Crystal & Space group & Functional & Average volume per atom [A^3/atom] \\
\hline
Sn2GePb & P3m1 & r²SCAN & 34 \\
HfSnS2Se2 & Pm & optB88-vdW & 25 \\